With DFT (r2SCAN), we obtain for $\mathrm{Cl_{i}}$ migration in orthorhombic Mo$_{2}$C (dimolybdenum carbide) [Pbcn] (at the highest saddle for diffusion along [001], Cl next to 6 Mo and 4 C) a shortest Cl-Mo distance of 2.26 Å, a shortest Cl-C distance of 2.55 Å, a distance of Cl from the nearest ideal Mo site of 1.74 Å and a length of Cl's hop of 1.12 Å.
With DFT (r2SCAN), we obtain for the Si-Cl complex formed by replacing two Mo atoms with one Si and one Cl in cubic Mo (molybdenum) [Im$\bar{3}$m] (108-site supercell, 3.58 Å apart, on lattice sites 3.15 Å apart, sharing no host neighbours) a shortest Cl-Mo distance of 2.51 Å and a displacement of Cl off the lattice site of 0.41 Å.